Calculated properties

r²SCAN+rVV10 run on SiO2 on strained Si0.75Ge0.25(110), lattice-matched in-plane to Si, Si dangling bond (backed by three Si, a centre of the Pb family) near the interface, 0.7 Å into the Si0.75Ge0.25 from interface 2, total charge 0, reaction: Si• + H2O → Si-OH + H (remark: one path at one site in one model; the bonds that change differ from those named; the released atom ends up bonded, not free; not checked against measurements) finished: ΔE_TS vs. DB⁰ + H2O(g) = 0.82 eV
BEEF-vdW on rev-vdW-DF2 geometries run on bare MgO(100) surface, ordered monolayer of the sulfonic acid C8H18O3S (R-SO3H → RSO3* + H*, R = octyl, H* on a surface anion), 3.79 molecules per nm², 1 per cell (remark: this kind of calculation missed its lab check; such changes were mostly too negative) finished: work function shift relative to the uncoated surface, from the vacuum potential step in the absence of band bending = 0.92 eV
r²SCAN+rVV10 on rev-vdW-DF2 geometries run on bare GaN(10-10) surface, ordered monolayer of the carboxylic acid C7HF5O2 (R-COOH → RCOO* + H*, R = pentafluorophenyl, H* on a surface anion) (remark: this kind of calculation missed its lab check) finished: surface coverage that minimizes the energy per molecule (out of 2.43, 3.04 and 4.06) = 3.04 molecules/nm²
ωB97M-V/SMD//B3LYP-D4 run on TS2 for cleavage of the Hf–O bond of the HfO2 model cluster HfF3-OHf(OH)3 by HF in water, 3 further explicit waters, etchant at 1 mol/L, a path on which the metal first binds the new group; at this point: Hf-O breaks finished: WBI of the Hf–O bond to the leaving group = 0.06, IAO net charge q(Hf) of the central atom = 1.95 e, leaving O atom charge (IAO) = -0.84 e
r2SCAN meta-GGA run on CoSi2(111) (Si-terminated)/β-Si3N4(0001) CSL interface with Sn in place of Co, one solute atom per 0.49 nm², matched at 4:1 surface cells, rotated by 0°, Si3N4 strained by -1.2% and -1.2% (remark: not checked against measurements; an idealized interface, with no sites tried inside the Si3N4; depends on the coverage, as the cell is narrow) finished: solute segregation energy to the energetically preferred site from a substitutional site in bulk CoSi2 (negative if bound) = -1.61 eV
r²SCAN+rVV10//rev-vdW-DF2 run on reaction C2H6* → 2 CH3* on Al/Cu-terminated η2-CuAl(001) (axes b < c < a) (remark: not checked against measurements) finished: reaction energy with each species adsorbed separately = -0.50 eV
DD-PBE0 on HSE06 geometries run on rutile TiO2 (P42/mnm), Pt on Ti's site, charge -1, spin 1/2, about D2h symmetry, nucleus: Pt with 6 O at 2.02 to 2.08 Å, part of the defect and with the most spin (remark: transition-metal guests' couplings missed their lab check; much of the isotropic part may be the PAW potential's error; the orbital term is left out, and may be large) finished: ¹⁹⁵Pt isotropic hyperfine constant = -293 MHz
optB88-vdW on rev-vdW-DF2 geometries run on clean tantalum (110) surface, ordered monolayer of the thiol C11H25NS (R-SH → RS* + ½ H2, R = 11-aminoundecyl), 5.21 molecules per nm², 2 per cell (remark: this kind of calculation missed its lab check; such changes were mostly too negative; noisy by about 0.05 eV) finished: ΔΦ = -2.07 eV
DFT (PBEsol) run on In at the Σ13 (431)[-111] symmetric tilt grain boundary in bcc Mo, one solute atom per 1.01 nm² (remark: the same calculation in r2SCAN missed its lab check) finished: energy change on moving the solute from a substitutional site in bulk Mo to the most stable segregation site = -0.78 eV
r²SCAN with semicore states run on amorphous indium-zinc oxide (1:1 In:Zn), In atom (bonded to 5 O at 2.02 to 2.29 Å), defect-free, quenched sample 5 (remark: such values missed their lab check, which had only other elements; a learned potential made the glass) finished: ¹¹⁵In quadrupolar coupling constant C_Q = -322 MHz
HSE06 ΔSCF run on amorphous HfO2 film on amorphous InGaZn4O7, O atom (bonded to 1 Al at 1.82 Å, 1 Ga at 1.89 Å and 1 In at 2.08 Å; bonded to the added Al; 3.3 Å into the amorphous InGaZn4O7 from the interface) at Al on Zn's site with added H (charge +2; 3.6 Å into the amorphous InGaZn4O7 from the interface) in a stack (remark: atoms' shifts narrowly missed their lab check; one small model of the interface) finished: O 1s core-level shift (CLS) referenced to the same atom in the defect-free cell = 1.31 eV
HSE06 hybrid DFT run on a Si vacancy near the interface of HfSiO4 on Si(001), 8.6 Å into the Si from interface 1, the upper (001) face of Si against HfSiO4, at a site bonded to 4 Si, Fermi level at the VBM of Si, against Si (remark: one site in one model; a nearby site is lower; a lower state of another sort isn't counted; not checked against measurements) finished: defect formation energy E_f for q = +2 = 4.21 eV
transition-state theory on rev-vdW-DF2//r²SCAN+rVV10 run on H-terminated Si0.5Ge0.5(100)-(2×1) with one H per dimer atom, etch step (*Ge)(*Si)(*SiH)Ge(OH) + H2O(g) → (*Ge)(*Si)Ge(OH)2 + *SiH2 (H2O breaking the Ge-Si dimer bond), at the Ge that starts bonded to O at 1.81, Si at 2.40, Si at 2.48 and Ge at 2.45 Å, whose 2.48 Å bond breaks, 1.22 nm² cell (remark: r2SCAN+rVV10 missed its lab check on barriers; one random arrangement of the alloy) finished: decadic logarithm of the barrier-crossing frequency per vacant site in s⁻¹ from the gas at 1 Torr and 25 °C = -12.7, decadic logarithm of the barrier-crossing frequency per vacant site in s⁻¹ from the gas at 1 Torr and 250 °C = -6.3, decadic logarithm of the barrier-crossing frequency per vacant site in s⁻¹ from the gas at 1 Torr and 600 °C = -2.7, log₁₀[k(25 °C)/s⁻¹] for reaction from the adsorbed complex = -9.7, log₁₀[k(250 °C)/s⁻¹] for reaction from the adsorbed complex = -0.5, log₁₀[k(600 °C)/s⁻¹] for reaction from the adsorbed complex = 4.4
rev-vdW-DF2 run on SiHI2 on Ru/Si-terminated CsCl-type RuSi(110) precovered with 14.4 Si atoms per square nanometre, 0.97 nm² cell finished: Bader charge on the adsorbate (net) = -0.25 e, adsorption-induced work function change = 0.45 eV, highest adsorbate normal-mode frequency (harmonic approximation) = 2114 cm^-1
RPBE on rescaled r²SCAN geometries run on ScAl (Pm-3m, No. 221), unsupported 0.51-nm-thick nanosheet with (100) faces, made, 3 atomic layers, both faces Al-terminated (remark: not checked against measurements) finished: energy per atom relative to the bulk crystal at 0 K (excess atoms referenced to Al metal) = 0.551 eV per atom, excess energy per unit nominal surface area at 0 K with metallic aluminum as the reference for surplus atoms = 1.14 J/m2
HSE06 on r²SCAN+rVV10 geometries run on SnS-type monolayer of Sn2SSe (Sn and S above, Sn and Se below), in a form with no polar shift, on the polar form's lattice (remark: not checked against measurements) finished: total energy minus that of the polar form = 130.19 meV per 4-atom cell